DFT results

## amorphous 2:1:2 indium-gallium-zinc oxide, In atom (bonded to 5 O; to 6 O without the defect; 3.08 Å from the defect) at interstitial H (charge -1; as H on metal; nearest metals Zn at 1.6 Å, Ga at 1.8 Å, In at 2.8 Å, In at 3.1 Å and In at 3.3 Å)
HSE06 on r2SCAN geometries results
remark: such values missed their lab check, which had only other elements; a learned potential made the glass; usually not the lowest form at this charge
quadrupole coupling C_Q of ¹¹⁵In: 236 MHz

## SiO2 (amorphous, surface OH: 4.1 nm⁻²), gain peak (mostly the umbrella of CH3 bonded to Si) in the infrared difference spectrum (after less before, reacting groups only, field normal to the surface, 20 cm-1 line width) of the step O-H* + SiMe3(OMe) → O-SiMe2(OMe)* + CH4, in-plane cell area of 1.5 nm²
r2SCAN+rVV10 results
remark: such values missed their lab check in r2SCAN+rVV10; one small patch, and a learned potential made the glass; the product may have lower forms
harmonic wavenumber: 1283 cm-1

## amorphous In-Ga-O with In:Ga = 1:2, O atom (bonded to 1 In and 3 Ga at 1.94 to 2.29 Å), pristine structure from quench run 3
r2SCAN meta-GGA results
remark: such values missed their lab check; a learned potential made the glass
quadrupole coupling C_Q of ¹⁷O: 3.17 MHz
field-gradient asymmetry η: 0.41

## N_O with added H near the a-Al2O3/a-InGaZnO4 interface, within non-crystalline Al2O3, 2.7 Å from interface no. 1
HISS results
remark: one site in one model; includes a wider rearrangement of the stack; an unsure charge correction; its depth differs with its charge; the passivant doesn't stay bonded at the defect; not checked against measurements
binding energy (positive if bound) relative to a free H atom (charge +4 before and after): 2.94 eV

## [Ti(C2H4NO2)(OH)(H2O)3]²⁺ complex in water, octahedral, singlet, ligand bound by 1 O on N and 1 carbonyl O, protonated at amide N; ligand, in any protonation state: acetohydroxamate
B3LYP-D4/C-PCM with 12 explicit outer waters results
mean bond length from Ti to the ligand's O on N: 1.912 Å
mean bond length from Ti to the ligand's carbonyl O: 2.111 Å
mean bond length from Ti to hydroxide: 1.740 Å
mean bond length from Ti to water: 2.054 Å
number of hydrogen bonds donated to the outer waters: 8
number of hydrogen bonds accepted from the outer waters: 1

## SiO2-covered Si(110), Si dangling bond (backed by three O) with added OH (charge 0; 4.5 Å into the amorphous SiO2 from the interface; nearest its centre are O at 0.5 Å, H at 1.0 Å and Si at 1.3 Å) in a stack
PBEsol on HSE06 geometries results
remark: atoms' shifts narrowly missed their lab check; one small model of the interface
initial-state O 1s binding-energy shift caused by the defect (one atom 4.2 Å from the defect's centre): -0.07 eV

## hafnon (HfSiO4), Bi_Hf defect, charge 0, spin 1/2, about D2d symmetry, nucleus: Si with 4 O at 1.62 to 1.63 Å, 3.67 Å from the atom with the most spin, mean of 4 alike
DD-PBE0 on HSE06 geometries results
remark: the isotropic part lacks core polarization
isotropic ²⁹Si hyperfine coupling a: -6.33 MHz
axial ²⁹Si hyperfine coupling b (A∥ = a + 2b): -1.43 MHz

## amorphous Ga-Zn-O with Ga:Zn = 5:1, Ga atom (bonded to 4 O; 3.84 Å from the defect) at an O vacancy with one H 2.4 Å away (charge -1; as H on metal; the missing O was bonded to 2 Ga and 1 Zn; the metals nearest to the vacant site are Ga at 1.5 Å, Zn at 1.7 Å, Ga at 2.1 Å, Ga at 2.6 Å and Ga at 2.9 Å)
HSE06 on r2SCAN geometries results
remark: such values missed their lab check; a learned potential made the glass; metals trap two of the electrons
quadrupole coupling C_Q of ⁷¹Ga: -12.5 MHz